DFT results

[GGA-PBE] Lu2GaAlO6 (P-6m2): calculated band gap = 2.91 eV
[AM05] KNaSeO4 (P-3m1): calculated band gap = 3.11 eV